Computed values

DFT-PBE predicts that Cu5Al(001) (space group P2/m) (6.3 Å film) has a work function of 4.8 eV.
PBE+D4 predicts that SrZnAlSi2(11-20) (space group P3m1) (4.2 Å film) has a work function of 4.1 eV.
DFT (r2SCAN) predicts that a sheet of Pt3Se4Te2 (space group P3m1) (1 layer) (remark: doubtful) has a work function of 4.9 eV.
PBEsol0 gives orthorhombic indium(II) sulfide(010) (space group Pnnm) (21.4 Å film) a work function of 4.4 eV.